HfO2 (Pca21), vacancy of O next to interstitial H by HSE06 → total magnetic moment in charge state +3 0 Bohr magnetons, total magnetic moment in charge state -1 0 Bohr magnetons, total magnetic moment in charge state -3 0 Bohr magnetons